DFT results

cubic platinum (Fm-3m), cleavage along the (110) plane by r2SCAN (remark: this method missed its lab check; a lower, probably false magnetic state was set aside; leaves out plastic flow and lattice trapping) → minimum Griffith mode-I fracture toughness over crack-front directions 0.78 MPa m^0.5, Griffith fracture toughness K_Ic (max. over crack front orientations) 0.79 MPa m^0.5
H-passivated Ge(100)-2×1 surface made up of H–Ge–Ge–H dimers, band of the C-H stretch of CH3 bonded to N (the higher in wavenumber of 2 such; 2 modes per cell) at the reacting site after the step Ge-H* + SiMe3(NMe2) → Ge-NMe2* + SiHMe3, 1.3 nm² cell by rev-vdW-DF2 (remark: the product may have lower forms) → average interatomic distance in the bonds that stretch 1.106 angstrom
bond-breaking step that turns adsorbed CH3CHCH2 into adsorbed CH3CHCH plus hydrogen adatom on Co/Si-terminated CoSi2(110) by RPBE//rev-vdW-DF2 (remark: the barrier may be too low, as DFT didn't follow the whole path) → activation energy from the adsorbed reactant 1.07 eV, saddle-point energy with respect to the gaseous reactant 0.46 eV
MoF4 adsorbed on Si-terminated tetragonal MoSi2(112) by r2SCAN+rVV10//rev-vdW-DF2 (remark: the same calculation in rev-vdW-DF2 missed its lab check; some starts fell apart, so it may be short-lived) → E_ads (negative if bound) -3.36 eV, formation energy (reference species: Mo(s), HF(g), H2(g)) -3.36 eV
amorphous In-Ga-Zn oxide (In:Ga:Zn = 3:2:1), O atom (bonded to 3 In and 1 Ga; 3.49 Å from the defect) at interstitial H (charge +1; as a hydroxyl; nearest metals In at 2.4 Å, In at 2.6 Å, Ga at 2.6 Å, Ga at 2.6 Å and Zn at 2.7 Å) by r2SCAN (remark: such values missed their lab check; a learned potential made the glass; the sign means little, as η is near 1) → C_Q(¹⁷O) 1.73 MHz, asymmetry ηQ of the quadrupole coupling tensor 0.99
gas-phase bond fission of TiFCl2 yielding TiCl2 + F by B2GP-PLYP-D3(BJ)//ωB97X-D3(BJ) (remark: not checked against measurements) → bond strength (BDE, 0 K) 6.03 eV
amorphous multicomponent oxide with In, Ga and Zn cations in a mole ratio of 5:1:6, O atom (neighbours In at 2.07 Å (which has 3 O), Zn at 2.08 Å (4 O), Zn at 2.12 Å (4 O), In at 2.22 Å (6 O); 3.11 Å from the defect) at an O vacancy (charge +1; the missing O was bonded to 1 In and 3 Zn; nearest metals In at 1.6 Å, Zn at 2.0 Å, Zn at 2.2 Å, Zn at 2.6 Å and Zn at 3.0 Å) by r2SCAN (remark: not checked against measurements; a learned potential made the glass; this form is never the stable one in HSE06) → A_iso(¹⁷O) -46.4 MHz, ¹⁷O hyperfine principal value (smallest in magnitude) -30.0 MHz, intermediate-magnitude principal value of the ¹⁷O hyperfine tensor -30.3 MHz, largest-magnitude ¹⁷O A-tensor principal component -78.9 MHz
perovskite CaTiO3 with 6 Ti replaced by Sn in a supercell of 8 formula units, one quasi-random cell, stress-free by r2SCAN+rVV10 (remark: not checked against measurements) → relative energy ΔE referenced to 0.25 perovskite CaTiO3 and 0.75 perovskite CaSnO3 31.0 meV per formula unit
cubic ruthenium monosilicide (Pm-3m), freestanding 0.76 nm thick membrane with (111) surface orientation, made, 9 atomic layers, both faces Si-terminated, 300 K, current along [10-1], by projection on atomic spheres by r2SCAN → relative contribution of atomic layer 1 from the top (silicon) to the ballistic conductance 4.9 %, relative contribution of atomic layer 2 from the top (ruthenium) to the ballistic conductance 23.3 %, relative contribution of atomic layer 3 from the top (silicon) to the ballistic conductance 4.0 %, relative contribution of atomic layer 4 from the top (ruthenium) to the ballistic conductance 17.2 %, relative contribution of atomic layer 5 from the top (silicon) to the ballistic conductance 1.4 %
HfF4(100) surface, reaction HfBr3* + F* → Hf vacancy + HfFBr3(g) at a top Hf atom (originally bonded to 6 F), 1.52 nm² cell by HSE06-D3(BJ)//r2SCAN+rVV10 (remark: not checked against measurements; a state may be metastable) → energy change on desorption of the etch product 2.66 eV
polar o-phase (Pca21) HfO2 (011) film with 8 layers of metal ions and vacuum on both sides, polar axis c, with 1 × (O replaced by 2 F) on each face per 37 Å² cell by r2SCAN+rVV10 (remark: not checked against measurements) → energy of the uncleaved crystal above the bulk monoclinic phase (space group P21/c) 44.8 meV per cation
CCHCO* dissociation into CHC* and CO* on Mo(110) by harmonic transition-state theory on RPBE//rev-vdW-DF2 → log10 of the rate constant of the forward reaction in s⁻¹ at 200 °C 6.9, log10 of the rate constant of the forward reaction in s⁻¹ at 300 °C 8.1, log10 of the rate constant of the forward reaction in s⁻¹ at 400 °C 8.9, log10 of the reverse rate constant in s⁻¹ at 300 °C, per site at unit coverages 0.1
extra molybdenum atom in porous organosilicate glass (SiCOH) with a 2:3 methyl-to-Si ratio, charge +1, mean over cells by r2SCAN (remark: the glass is a bond-switching model; an electronic state is unsure; a saddle is unconfirmed) → q_Bader(Mo) at the migration saddle 1.09 e, total magnetic moment at the transition state of migration 3.7 μB, nearest-neighbour distance of Mo at the migration saddle point 1.81 angstrom, deformation energy of the glass at the diffusion transition state 3.81 eV
cubic elemental tantalum (Im-3m), substitutional H (H_Ta) in the off-centre configuration by r2SCAN → point-defect relaxation volume from a 216-site supercell calculation -6.5 Å³, minimum interatomic distance between the defect atom and Ta 1.92 angstrom, off-centre displacement of the H defect atom from its site 1.45 angstrom, Bader charge of the H defect atom -0.60 e
2L WS2 (R-type, AbA BcB → AbA CaC sliding), at -2% biaxial strain, sites lettered from the bottom, anions in capitals by LDA (remark: not checked against measurements; the LDA lacks long-range dispersion) → interlayer binding energy 11.95 meV/Å^2
aqueous cleavage of the Ti-N bond of Ti(NH2)3-NHTi(NH2)3 (a cluster model of a nitrogen-rich nitride of Ti) by H3PO4, 3 further explicit waters, etchant at 1 mol/L, a path on which the metal first binds the new group by ωB97M-V/SMD//B3LYP-D4 (remark: this method missed its lab check; no saddle was found, so a constrained structure stands in for it; includes the metal's uptake of water; the metal may hold too few waters; forms with a further bridge, which can be much lower, were left out) → ΔE(TS2, Ti–N cleavage) relative to separated reactants -509.1 kJ/mol